crystal & symmetry & case & method & remark & result \\
\hline
vanadium cobalt nickel silicide V$_2$CoNiSi$_2$ & P$\bar{4}$m2 & Co$_\text{V}$ (q = 0) center, 24-atom cell & DFT (PBEsol) & doubtful: the result may have an error that comes from the set-up or the analysis & average displacement of first-nearest-neighbor atoms away from the defect site -0.005 Å \\
intermetallic Mg$_5$Zn$_4$Al$_4$ & P$\bar{1}$ & Zn$_\text{Mg}$ (q = 0) center (4-fold site), 26-atom cell & r2SCAN meta-GGA & - & average displacement of first-nearest-neighbor atoms away from the defect site -0.134 Å; largest displacement magnitude among host-lattice atoms 0.139 Å \\
titanium niobium carbide Ti$_5$Nb$_3$C$_4$ & Cm & Va$_\text{Ti}$ (q = 0) center (site 3 of 4), 24-atom cell & r2SCAN meta-GGA & - & average displacement of first-nearest-neighbor atoms away from the defect site 0.037 Å; largest displacement magnitude among host-lattice atoms 0.094 Å \\
niobium iron silicide Nb$_5$Fe$_4$Si$_4$ & I4/m & Va$_\text{Si}$ (q = 0) center, 26-atom cell & r2SCAN meta-GGA & - & average displacement of first-nearest-neighbor atoms away from the defect site -0.312 Å; largest displacement magnitude among host-lattice atoms 0.399 Å \\
intermetallic FeCoPd$_2$ & I4/mmm & Co$_\text{Fe}$ (q = 0) center, 32-atom cell & r2SCAN meta-GGA & - & average displacement of first-nearest-neighbor atoms away from the defect site -0.005 Å; largest displacement magnitude among host-lattice atoms 0.009 Å \\
La$_4$PoTe$_3$ & Pm$\bar{3}$m & Va$_\text{La}$ (q = 0) center (next to 6 Te), 32-atom cell & r2SCAN meta-GGA & - & average displacement of first-nearest-neighbor atoms away from the defect site -0.035 Å; largest displacement magnitude among host-lattice atoms 0.035 Å \\
YCu2Sb2S2O4 & I4/mmm & neutral Sb-on-Cu antisite, 44-atom cell & r²SCAN+D3(BJ) & - & average displacement of first-nearest-neighbor atoms away from the defect site 0.229 Å; largest displacement magnitude among host-lattice atoms 0.241 Å \\
ordered YGa$_{1.5}$Al$_{1.5}$ & Pmmm & Al$_\text{Y}$ (q = 0) center, 32-atom cell & r2SCAN meta-GGA & - & average displacement of first-nearest-neighbor atoms away from the defect site -0.120 Å; largest displacement magnitude among host-lattice atoms 0.138 Å \\
RuPt12Pd3 & P4/mmm & neutral Pt vacancy (site 4 of 5), 32-atom cell & r2SCAN meta-GGA & - & average displacement of first-nearest-neighbor atoms away from the defect site -0.044 Å; largest displacement magnitude among host-lattice atoms 0.126 Å \\
Al$_3$B$_3$P$_4$As$_2$ & P3m1 & As$_\text{B}$ (q = 0) center (next to 3 As and 1 P), 48-atom cell & r2SCAN meta-GGA & - & average displacement of first-nearest-neighbor atoms away from the defect site 0.304 Å; largest displacement magnitude among host-lattice atoms 0.340 Å \\
niobium nickel silicide NbNiSi$_2$ & P4/nmm & Va$_\text{Si}$ (q = 0) center (4-fold site), 32-atom cell & DFT (PBEsol) & - & average displacement of first-nearest-neighbor atoms away from the defect site -0.085 Å; largest displacement magnitude among host-lattice atoms 0.085 Å \\
intermetallic Ba$_2$RhPdGa & P4/nmm & Va$_\text{Ga}$ (q = 0) center, 30-atom cell & r2SCAN meta-GGA & - & average displacement of first-nearest-neighbor atoms away from the defect site -0.178 Å; largest displacement magnitude among host-lattice atoms 0.184 Å \\